First-principles data

When BiTeO4 in Cc is calculated with r2SCAN + SOC, the SOC-induced valence-band spin splitting is 7 meV, the VB spin-splitting coefficient α is 0.21 eV Å, the conduction-electron spin splitting is 0.00 meV and the spin-splitting parameter α of the conduction band is 0.13 eV Å.
When Ce2AgO2S2 in P-3m1 is calculated with r²SCAN, the theoretical band gap is 0.00 eV.